Q: What does r2SCAN give for AgRu(PO₄)₂ (space group C2/m, No. 12)?
A: The V_zz(P) is -3.65 ×10²¹ V/m² and the EFG asymmetry parameter η at the P site is 0.27.

Q: What does r2SCAN+U give for Tl₂NiVF₆ (space group Fm-3m, No. 225)?
A: The V_zz(Tl) is 0.00 ×10²¹ V/m², the V_zz(Ni) is 0.00 ×10²¹ V/m², the V_zz(V) is 0.00 ×10²¹ V/m², the V_zz(F) is 8.70 ×10²¹ V/m² and the EFG asymmetry parameter η at the F site is 0.00.